{"compound": "alpha-Al2O3", "space_group": "R-3c", "system": "C on Al's site next to Ga on Al's site, charge 0, spin 1/2, about C1 symmetry, nucleus: O with 4 Al at 1.84 to 1.97 Å, 2.56 Å from the atom with the most spin", "method": "DD-PBE0 on HSE06 geometries", "remark": "this charge is never the stable one", "¹⁷O hyperfine coupling (A_xx + A_yy + A_zz)/3 [MHz]": -7.93, "¹⁷O anisotropic HFCC A_aniso (A∥ = A_iso + 2A_aniso) [MHz]": -2.98, "quadrupolar coupling constant χ of oxygen-17 [MHz]": 2.54, "Voronoi spin population of the atom [electrons]": 0.019}
{"compound": "monoclinic HfO2", "space_group": "P21/c", "system": "C on O's site next to Mg on Hf's site, charge -1, spin 1/2, on the O site with 3 Hf at a mean 2.08 Å, about C1 symmetry, nucleus: O with 4 Hf at 2.11 to 2.28 Å, 2.54 Å from the atom with the most spin", "method": "PBEsol on HSE06 geometries", "remark": "this charge is never the stable one", "¹⁷O hyperfine coupling (A_xx + A_yy + A_zz)/3 [MHz]": -12.3, "¹⁷O anisotropic HFCC A_aniso (A∥ = A_iso + 2A_aniso) [MHz]": -4.60, "Voronoi spin population of the atom [electrons]": 0.035}
{"compound": "monoclinic ZrO2", "space_group": "P21/c", "system": "Rh on Zr's site, charge +1, spin 1, about C1 symmetry, nucleus: O with 1 Rh at 1.82 Å and 2 Zr at 2.37 to 2.43 Å, 1.82 Å from the atom with the most spin", "method": "PBEsol on HSE06 geometries", "¹⁷O hyperfine coupling (A_xx + A_yy + A_zz)/3 [MHz]": -8.46, "¹⁷O anisotropic HFCC A_aniso (A∥ = A_iso + 2A_aniso) [MHz]": -15.8, "quadrupolar coupling constant χ of oxygen-17 [MHz]": 2.32, "Voronoi spin population of the atom [electrons]": 0.481}